Calculated properties

With DFT-r2SCAN, we obtain for the (013) surface of Pt2GaSi (space group P21/m) a work function of 4.7 eV.
Calculations on Na4PtO5 (space group I4/m) with DFT-r2SCAN yield a mass that the first step gives off as O2 of 4.4 %.
Calculations on FeB$_2$ (space group P2$_1$/m, #11) with DFT-r2SCAN yield a shear modulus of 250 GPa and a Young's modulus of 597 GPa.
Calculations on Co$_3$AlB (space group Pm$\bar{3}$m, #221) with DFT-r2SCAN yield a volume of 11 Å³ per atom.
Calculations on Ti$_4$C$_3$Sb (space group P6$_3$/mmc, #194) with DFT-r2SCAN yield a volume of 12 Å³ per atom.
Calculations on LiMg$_2$InTe$_4$ (space group I$\bar{4}$2m, #121) with r²SCAN+rVV10 yield a net moment of 0.0 μB per atom.
With DFT-r2SCAN, we obtain for Ba$_2$LuHfHO$_5$ (space group P4/mmm, #123) a volume of 15 Å³ per atom.
With DFT-r2SCAN, we obtain for the (110) surface of ZnBeS2 (space group I-42d) a surface energy of 0.6 J/m².
With DFT-r2SCAN, we obtain for Cr$_5$C$_4$ (space group I4/m, #87) a largest atomic moment of 2.08 μB, a magnetisation of 0.43 T, a size of the spin polarisation at Fermi level of 47 % and a lead of parallel spins over the best other order of -44 meV per magnetic atom.
With DFT-r2SCAN, we obtain for Ba$_4$ZnInNb$_2$O$_{12}$ (001) (space group P4/mmm, #123) a surface energy of 1.0 J/m².
With DFT-HSE06, we obtain for ordered CaHg$_{0.5}$Cd$_{0.5}$Mo$_2$O$_8$ (space group P$\bar{4}$, #81) a computed band gap of 3.5 eV.
With DFT-r2SCAN, we obtain for ZrTaN (space group P3m1, #156) a computed band gap of 0.0 eV.
With BEEF-vdW, on RPBE's structures, we obtain for Rh$_2$Bi (100) (space group Pnma, #62) (slab: large) an adsorption energy of OH by BEEF-vdW of 0.21 eV, an adsorption energy of OOH by BEEF-vdW of 3.12 eV and an adsorption energy of OH less that of OOH by BEEF-vdW of -2.91 eV.
With r²SCAN+rVV10, we obtain for Mg$_2$Tc(BF$_4$)$_6$ (space group R$\bar{3}$, #148) an energy of formation of -3.1 eV per atom.
Calculations on Li$_3$Mn$_2$Al$_3$O$_8$ (space group R$\bar{3}$m, #166) with r²SCAN+U yield a volume of 9 Å³ per atom.
Calculations on ordered Ga$_{0.25}$Al$_{0.75}$Sb (space group Pmn2$_1$, #31) with r²SCAN+rVV10 yield a volume of 29 Å³ per atom.